Calculated properties

CsCO3 (R-3c), (11-20) surface, 5.9 Å film by r²SCAN → average nearest-neighbor distance ⟨d_NN⟩ 1.611 Å, film thickness t from the outermost nuclear positions 4.199 Å, minimum nearest-neighbour distance 1.261 Å
CuCoNiS4 (Imma), neutral Co_Ni defect, 28-atom cell, from the pure elements by r2SCAN+rVV10 → energy of formation -0.30 eV
Sc5Se4S (Immm) by MS-PBEl → density of states within about 0.4 eV of the Fermi energy 0.588 states/eV per atom
InGaAsSb (P3m1), Cd_In defect, 1 in 9 by HSE06 → calculated largest energy gap near the Fermi level 0.450 eV, calculated HOMO-LUMO gap 0.000 eV
MgIn2As2, (10-10)-oriented slab, about 10 Å thick (on the ordered crystal's own axes), with Ga for the outermost In by HSE03 → work function φ 5.27 eV
YSiO (R-3m) by rev-vdW-DF2 → calculated E_g (direct) 0.983 eV
InGa3Al4Se8 (P3m1), neutral V_Ga defect (site 3 of 3), 48-atom cell by r2SCAN+D3(BJ) → average displacement of first-nearest-neighbor atoms away from the defect site -0.697 Å, maximum displacement of a host atom from its unrelaxed position 2.295 Å
Sc2HfN3 (P-3m1), neutral V_Hf defect, 24-atom cell, from the pure elements by PBEsol → energy of formation 5.87 eV